compound; space group; method; result
testibiopalladite (PdSbTe); -; r2SCAN meta-GGA; formation energy -0.37 eV per atom
2H-NbS2; -; r2SCAN+rVV10; "barrier to sliding 2.29 meV/Å²; barrier to sliding, at the harder gap if there are two 2.29 meV/Å²"
CdIn2F4; I4/mmm; r2SCAN+rVV10; "density 5.43 g/cm³; energy above competing phases 174 meV/atom; cohesive energy 3.45 eV/atom"
SmVO3; Pnma; r2SCAN+U; "free energy of adsorbed OH -1.16 eV; overpotential of oxygen evolution 1.85 V; free energy of the step from OH to O 0.26 eV"